Simulation summary

Task: estimate the PET-MAD-S 1.6 (machine-learned potential) result for trigonal SrBeSbH (No. 156) (-1.5% uniaxial deformation along [0001]).
Answer: average volume per atom 19.0 Å^3/atom